{"compound": "elemental silicon", "system": "manganese at a substitutional site, N↑ − N↓ equivalent to 2 μB at q = +1 and 3 μB at q = 0", "method": "r2SCAN", "remark": "may be a broken-symmetry spin state; this method missed its lab check", "(+/0) donor level above the valence band [eV]": 0.14, "donor ionization energy (+/0) [eV]": 0.64, "experiment": "Si (Fd-3m): defect level above the valence band 0.34 eV (for Mn, donor 0/+, substitutional), defect level below the conduction band 0.43 eV (for Mn, donor)"}
{"compound": "gaseous H3PO4", "system": "name: phosphoric acid", "method": "ωB97M-V//ωB97X-D3(BJ)", "change in cation energy upon geometry optimization from the neutral structure [eV]": -0.96}
{"compound": "an antiparallel bilayer of SnSe2 in AbC AcB stacking", "system": "at +4% biaxial strain, sites lettered from the bottom, anions in capitals", "method": "HSE06 on r²SCAN+rVV10 geometries", "remark": "not checked against measurements", "calculated band-gap energy [eV]": 1.3}
{"compound": "Ru/Ag(111) (single adatom)", "method": "r²SCAN+rVV10", "remark": "this method missed its lab check on metal adatoms", "atomic adsorption energy with respect to the isolated atom (negative means binding) [eV]": -2.679}
{"compound": "zinc monoxide", "system": "complex formed by a substitutional magnesium impurity at the zinc site and a substitutional magnesium impurity at the zinc site, charge 0, atom: O with 2 Mg at 1.96 Å and 2 Zn at 1.97 Å, 2.0 Å from the defect", "method": "r²SCAN ΔSCF", "remark": "such values missed their lab check", "O 1s core-level shift relative to the perfect crystal [eV]": -0.12, "initial-state contribution to the O 1s core-level shift relative to the perfect crystal [eV]": -0.50, "final-state relaxation contribution to the O 1s BE shift from the perfect-lattice value [eV]": 0.38}
{"compound": "monolayer ZrS2 on monolayer GaSe in parallel alignment, on sliding from AbbA BcA to AbbA CaB registry", "system": "atomic planes listed from the bottom, A/B/C for anions, layers strained to share one in-plane unit cell", "method": "r²SCAN+rVV10", "remark": "not checked against measurements", "lattice constant a [angstrom]": 3.715, "ε_biax(GaSe layer) [%]": -0.96, "ε_biax(ZrS2 layer) [%]": 1.04, "electrostatic potential step change (top − bottom, in vacuum) [mV]": 50.8, "out-of-plane 2D switchable polarisation (magnitude of ΔPz/2) [pC/m]": 0.225, "interlayer binding energy (in AbbA BcA stacking) [meV/Å²]": 16.01}
{"compound": "a free-standing (-101) film of 8 cation layers cut from monoclinic (P21/c) HfO2", "system": "with 3 HF taken up on each face per 35 Å² cell", "method": "r²SCAN+rVV10", "remark": "not checked against measurements", "surface energy (mean of both faces, relative to the crystal and free HF at 0 K) [J/m2]": -1.0, "relative energy (references: bulk monoclinic P21/c and free HF, 0 K) [meV per cation]": -260.8, "mean HF uptake energy per molecule, relative to the adsorbate-free film (negative if downhill) [eV]": -2.031}
{"compound": "the reaction SiH3SiH2SiH2* → SiH3SiH2* + SiH2* on Si-terminated Mo5Si3(110)", "method": "RPBE//rev-vdW-DF2", "remark": "a bond is so stretched that an adsorbate may be little more than its pieces", "transition-state energy relative to the adsorbed reactant [eV]": 0.58}
{"compound": "AlN(0001) with 3/4 ML NH2 and 1/4 ML NH3 on the top-layer Al atoms", "system": "reaction Mo(PhEt)2 → Mo(PhEt)* + PhEt (Mo(PhEt)2 = bis(ethylbenzene)molybdenum), A = 1.00 nm² per cell", "method": "HSE06-D3(BJ)//r²SCAN+rVV10", "remark": "r2SCAN+rVV10 missed its lab check on barriers; a lower path may exist; from a constrained structure, not a true saddle; the polar slab has an unscreened field", "Ea from the adsorbed state [eV]": 1.48}
{"compound": "amorphous InGaZnO4 of low density (5.24 g/cm³)", "system": "O atom (bonded to 2 In and 1 Ga at 1.85 to 2.15 Å), defect-free, quenched sample 5", "method": "HSE06 on r²SCAN geometries", "remark": "such values missed their lab check; a learned potential made the glass", "¹⁷O quadrupolar coupling constant C_Q [MHz]": 3.60}
{"compound": "amorphous AlF3", "system": "reaction Al* + 3 F* + HBr(g) → Al vacancy + AlF2Br(g) + HF(g) at a top Al atom (originally bonded to 5 F), 1.39 nm² cell", "method": "r²SCAN+rVV10", "remark": "this method missed its lab check on which materials etch; one site of one small amorphous model", "overall reaction energy, normalized per atom removed [eV]": 4.61}
{"compound": "trisilicon tetranitride", "system": "recoiling N atom, β phase of Si3N4, site off the 3-fold axes coordinated by 3 Si, 182 atoms, T = 0 K, one 29.7 eV recoil event along [-0.5 1 -0.5 -0.02] at 62° to a bond vector from the site, aimed 0.0 Å wide of the N atom 4.8 Å ahead", "method": "r²SCAN molecular dynamics", "potential energy increase ΔU with respect to the ideal lattice after 2.78 fs [eV]": 3.31, "potential energy increase ΔU with respect to the ideal lattice after 3.91 fs [eV]": 5.33, "potential energy increase ΔU with respect to the ideal lattice after 5.08 fs [eV]": 7.29, "potential energy increase ΔU with respect to the ideal lattice after 8.23 fs [eV]": 12.72, "potential energy increase ΔU with respect to the ideal lattice after 11.88 fs [eV]": 16.93, "potential energy increase ΔU with respect to the ideal lattice after 17.47 fs [eV]": 16.08}
{"compound": "bare (110) face of tungsten", "system": "AlCl3 adsorbed on a full inhibitor layer of aniline (bound by aniline → C6H6N* + ½ H2; 2.0 per nm²), A = 1.48 nm² per cell", "method": "r²SCAN+rVV10", "shortest Cl–W distance between the molecule and the surface (Cl in the molecule, W in the surface) [angstrom]": 2.72, "shortest Al–W distance between the molecule and the surface (Al in the molecule, W in the surface) [angstrom]": 2.62, "height of the precursor's Al relative to the undisturbed layer's topmost non-H atom [angstrom]": -0.1, "net Bader charge of the adsorbed molecule [e]": -0.40}
{"compound": "H3O⁺-mediated Al–Sb bond hydrolysis in Al(OH)2(H2O)–SbH2 (AlSb cluster model) in aqueous solution", "system": "hydrolysis in 1 M etchant with 3 extra explicit solvent waters", "method": "r²SCAN-D4/SMD//B3LYP-D4", "remark": "this method missed its lab check; the change with temperature is unreliable; the metal has fewer neighbors than in many solids, so may react far more easily than its film; the metal may hold too few waters; ωB97M-V's barriers on metals are below measured ones", "log10 of the Eyring rate constant per bond (s⁻¹) at 80 °C and 1 M etchant": 7.2, "log10 of the Eyring rate constant per bond (s⁻¹) at 160 °C and 1 M etchant": 6.9}
{"compound": "Σ27 (552)[1-10] symmetric tilt grain boundary in fcc Cu", "method": "PBEsol", "remark": "the same calculation in r2SCAN missed its lab check", "grain-boundary energy, γGB [J/m2]": 0.967}
{"compound": "fluorinated β-phase Ga2O3(010) with 11.6 F per square nanometre", "system": "ligand transfer F* + SiCl4 → Cl* + SiFCl3, which hands Cl to a top Ga atom (originally bonded to 3 F and 2 O; already with 1 Cl in place of as many F), surface area of 1.37 nm² per cell", "method": "HSE06-D3(BJ)//r²SCAN+rVV10", "remark": "r2SCAN+rVV10 missed its lab check on barriers; a lower path may exist; the surface is metastable, as it has a lower form", "intrinsic activation energy (relative to the adsorbed reactant) [eV]": 1.34, "transition-state energy relative to the separated reactants [eV]": 0.70, "ETS − E_products(ads) [eV]": 1.90, "effective activation energy Ea,eff (largest uphill climb from any state to a later one, desorption included) [eV]": 1.34}
{"compound": "WF6 adsorbed on amorphous SiO2 (OSiMe3: 2.1 nm⁻², OH: 2.1 nm⁻²)", "system": "non-dissociative adsorption, θ = 0.69 nm⁻²", "method": "r²SCAN+rVV10", "remark": "distant slab atoms move, so it may depend on the cell's size; one small patch, and a learned potential made the glass; the surface is metastable, as it has a lower form", "sum of the net atomic Bader charges over the adsorbate [e]": -0.19, "vacuum energy level shift on adsorption [eV]": -0.10}
{"compound": "polar orthorhombic (Pca21) HfO2 with Sn on 12.5% of the cation sites", "system": "zero pressure, one Hf28Sn4O64 SQS", "method": "LDA", "remark": "not checked against measurements", "a [angstrom]": 5.190, "lattice constant b [angstrom]": 4.976, "lattice parameter c [angstrom]": 5.005}
{"compound": "(Ca, Nb)-codoped w-GaN with Ca on 33.3% and Nb on 16.7% of cation sites", "system": "fully relaxed, single Ga24Ca16Nb8N48 SQS, single domain", "method": "PBEsol", "remark": "not checked against measurements", "e31 [C/m2]": -0.39, "e15 [C/m2]": -0.27, "substrate-clamped piezoelectric coefficient (e31,f) [C/m2]": -1.15}
{"compound": "gaseous Al(C2H5)F2", "method": "ωB97X-D3(BJ)", "electric dipole magnitude [D]": 2.34}
{"compound": "gas-phase dissociation Zr(NMe2)2⁺ → Zr(NMe2) + NMe2⁺", "method": "ωB97M-V//ωB97X-D3(BJ)", "remark": "not checked against measurements; a ground state's spin is unsure; the ion is taken intact, though it has a lower isomer", "0 K dissociation energy [eV]": 7.09}
{"compound": "[Fe(H2O)6]³⁺ + C3H3N2⁻ ⇌ [Fe(C3H4N2)(OH)(H2O)4]²⁺ + H2O in water", "system": "ligand, in any protonation state: pyrazole", "method": "LC-ωPBE-D3(BJ)/SMD//B3LYP-D4 with no outer waters", "remark": "the same calculation in ωB97M-V/SMD missed its lab check; the method's mean absolute error on like measurements is 8.8 log units", "log10 of the stability constant at 25 °C": 32.3}
{"compound": "ZrO2(-111) (monoclinic, hydroxylated, bridging OH at 4.5 nm⁻²)", "system": "surface O atom (bonded to 2 Zr, and to Si of the adsorbate; 0.3 Å below the adsorbate-free surface's top heavy atom) beside the adsorbed product of the step O-H* + SiH2(NEt2)2 → O-SiH2(NEt2)* + HNEt2, adsorbed at an areal density of 0.75/nm²", "method": "HSE06 ΔSCF on r²SCAN+rVV10 geometries", "remark": "its lab check passed, but had no case like this; the product may have lower forms", "O 1s core ionization energy (relative to the vacuum level of the surface with no adsorbate, calibrated using one experimental peak) [eV]": 535.60, "O 1s chemical shift referenced to the substrate's own O 1s line [eV]": 0.97}
{"compound": "gallium mononitride", "system": "complex formed by a substitutional oxygen impurity at the nitrogen site and a gallium vacancy, most stable geometry for each charge state", "method": "HSE06", "remark": "the spin is unsure; not checked against measurements", "ε(0/-1) − E_VBM at ΔV/V = -1.5% (hydrostatic) [eV]": 1.443, "ε(0/-1) − E_VBM at ΔV/V = +1.5% (hydrostatic) [eV]": 1.455, "(0/-1) charge transition level above the VBM at -2% biaxial strain in the (001) plane [eV]": 1.348, "(0/-1) charge transition level above the VBM at +2% biaxial strain in the (001) plane [eV]": 1.382, "(0/-1) charge transition level above the VBM at -1% strain under uniaxial stress along [100], most favorable defect orientation [eV]": 1.394, "(0/-1) charge transition level above the VBM at +1% strain under uniaxial stress along [100], most favorable defect orientation [eV]": 1.420}